Mo6NiTe6 (C2/m) / r2SCAN+rVV10 / barrier to sliding: 0.00 meV/Å² / barrier to sliding, at the harder gap if there are two: 0.00 meV/Å²
As2O3 (Cc) / r2SCAN+D3 / barrier to sliding: 2.39 meV/Å² / barrier to sliding, at the harder gap if there are two: 2.39 meV/Å²